With PBE+D3(BJ), we obtain for ordered Ga$_{0.5}$Al$_{0.5}$P (R3m, No. 160) (+1% (11$\bar{2}$0) biaxial strain) (remark: doubtful) an electron band mass of 0.40 m_0. With DFT-PBEsol, we obtain for Li$_{2}$NbAsO$_{6}$ (R3, No. 146) (+3% axial strain along [0001] at fixed cross-section) an electron band mass of 1.05 m_0. Calculations on In$_{6}$AlBN$_{8}$ (P$\bar{4}$2m, No. 111) with DFT (LDA) (remark: doubtful: the gap is so narrow that the bands may be inverted) yield an electron band mass of 0.09 m_0. With RPBE, we obtain for Na$_{3}$AgS$_{2}$ (Ibam, No. 72) (+1% (001) biaxial strain) an electron band mass of 0.37 m_0. With MS2, we obtain for Ca$_{2}$BiNbO$_{6}$ (Pmm2, No. 25) (remark: doubtful) an electron band mass of 2.37 m_0. With DFT (LDA), we obtain for BaLi$_{2}$Se$_{2}$ (I4/mmm, No. 139) an electron band mass of 0.40 m_0. With DFT-PBE, we obtain for ordered Ga$_{0.8}$Al$_{0.2}$As (I$\bar{4}$, No. 82) an electron band mass of 0.05 m_0. Calculations on ordered Sn$_{0.25}$Ge$_{0.75}$O$_{2}$ (Cmmm, No. 65) (uniaxial strain ε = -4.5% along [001]) with r2SCAN+D3(BJ) yield an electron band mass of 0.27 m_0. With DFT-PBEsol, we obtain for B$_{6}$N$_{5}$P (Cm, No. 8) (+2% equibiaxial strain in (010), other strain components zero) an electron band mass of 0.45 m_0. Calculations on A-lanthanum sesquioxide with r2SCAN+D4 yield an electron band mass of 1.29 m_0. Calculations on zinc metavanadate (C2, No. 5) (+1.5% (001) biaxial strain) with DFT-PBEsol (remark: doubtful: the k-points may have missed a band edge, or a crossing of bands) yield an electron band mass of 4.09 m_0. With revTPSS, we obtain for brucite (MgH$_{2}$O$_{2}$) an electron band mass of 0.43 m_0. With DFT-PBE, we obtain for BaAl$_{2}$ZrO$_{6}$ (P2$_{1}$/m, No. 11) an electron band mass of 0.65 m_0. Calculations on Ba$_{2}$SnTiO$_{6}$ (Fm$\bar{3}$m, No. 225) (-3% axial strain along [110] at fixed cross-section) with DFT-PBEsol (remark: doubtful) yield an electron band mass of 0.72 m_0. Calculations on rubidium cadmium fluoride (RbCdF3) (Pm-3m, No. 221) (using the CsCdF3 cell parameters) with DFT-PBE yield an electron band mass of 0.43 m_0. Calculations on h-boron nitride (uniaxial strain ε = -0.75% along [0001]) with rev-vdW-DF2 yield an electron band mass of 0.51 m_0.